Q: What does r2SCAN give for osmium on the molybdenum sublattice at the γus configuration for (110) slip by 1/2[1-11] in Mo (Im-3m) (remark: not checked against measurements)?
A: The E_seg at the site nearest the fault plane, negative for binding is -0.439 eV and the Δγ per 1% of sites (dilute random solution estimate) is -28.9 mJ/m².

Task: estimate the r2SCAN+rVV10 result for tetragonal (P42/nmc) Hf0.5Zr0.5O2 with La on 6.25% of the cation sites and Ta on 6.25% of the cation sites (stress-free, one quasi-random Hf14Zr14La2Ta2O64 cell) (remark: not checked against measurements).
Answer: smallest of the three pseudocubic lattice parameters 5.099 Å, intermediate-length cell edge in the pseudocubic setting 5.114 Å and longest pseudocubic lattice parameter 5.209 Å

Task: estimate the PBEsol on r2SCAN geometries result for diffusion of interstitial copper in Ta (P4_2/mnm) (remark: not checked against measurements).
Answer: solution energy at the highest saddle point, relative to bulk Cu 3.34 eV

Q: What does r2SCAN+rVV10 give for HfCl4 adsorbed on a full inhibitor layer of (dimethylamino)trimethylsilane (bound by SiMe3(NMe2) + H* → SiC3H9* + C2H7N; 3.0 per nm²) on m-ZrO2(-111) hydroxylated with 4.5 bridging OH nm⁻² (1.33 nm² cell)?
A: The minimum interatomic distance between Hf of the adsorbed molecule and H of the inhibitor layer is 3.10 Å, the h(Hf) of the precursor above the uppermost heavy atom of the unperturbed layer is 2.8 Å and the total Bader charge of the adsorbed molecule is 0.00 e.

Task: estimate the ωB97M-V//ωB97X-D3(BJ) result for the gas-phase dissociation GeHMe2 → GeMe2 + H (remark: not checked against measurements; a structure keeps a stray imaginary mode).
Answer: bond strength (BDE, 0 K) 2.22 eV

Task: estimate the ωB97M-V//r2SCAN+rVV10 result for adsorbed SiI4 on the Si0.5Ge0.5(100)-2×1 surface with singly H-terminated dimers (one H per dimer atom) (coverage 0.82 per nm², intact) (remark: not checked against measurements; one random arrangement of the alloy).
Answer: binding energy to the surface (negative if bound) -0.63 eV

Task: estimate the PBE0-D3(BJ)/SMD//B3LYP-D4 result for the reaction of the GeO2 model cluster Ge(OH)3-OGe(OH)3 with HF2⁻ and NH4⁺ in water that breaks the Ge–O bond (3 further explicit waters, etchant at 1 mol/L, its parts already together, associative path) (remark: this method missed its lab check).
Answer: Gibbs energy change ΔG for forming the prereaction complex from the separated reactants at 25 °C 2.8 kJ mol⁻¹, Gibbs free energy change at 25 °C from the separated reactants to transition state 1 (Ge-F bond-forming step) 22.0 kJ mol⁻¹, Gibbs energy change from the separated reactants to the first intermediate (adduct) at 25 °C 4.8 kJ mol⁻¹, relative Gibbs energy of the adduct INT2 (25 °C, separated reactants as zero) 6.9 kJ mol⁻¹, free energy of the third transition state (Ge-O bond breaking) with respect to the isolated reactants at 25 °C 15.1 kJ mol⁻¹ and Gibbs energy ΔG of the post-reactive complex relative to the reactants at infinite separation (25 °C) 7.7 kJ mol⁻¹

Task: estimate the r2SCAN-D4//ωB97X-D3(BJ) result for the reaction POCl(g) + e⁻ → PCl(g) + O⁻(g) (remark: not checked against measurements).
Answer: thermodynamic threshold energy at 0 K 4.93 eV